Simulation summary

compound & symmetry & system & theory & result \\
\hline
HfZrSiGeO8 & I-4m2 & - & DFT-PBEsol & calculated band gap 4.5 eV \\
RuCuAl4 & R-3m, #166 & neutral Cu vacancy defect, 24 atoms/cell & DFT (LDA) & density of states within about 0.4 eV of the Fermi level 0.392 states/eV per atom \\